First-principles data

formula  system  method  remark  result
bare Ir(111)  Al atom (in C3H9AlN; bonded to N, and to 3 Ir of the surface) of reacted AlH3(NMe3) (split into C3H9AlN (on Ir) and 3 × H (on Ir)), coverage 0.98 per nm²  r2SCAN+rVV10  other products may be lower  r(Al-N) 1.96 Å; interatomic distance of the Al-Ir bond (adsorbate to substrate) 2.38 Å; vertical distance above the highest heavy atom of the adsorbate-free surface 1.8 Å
β-silicon nitride  (Al(Si)–Si(N)) defect complex, q = +4, point group Cs  r²SCAN  -  shortest Al–N bond length at the defect 1.818 Å; total magnetic moment (spin contribution) 0 μB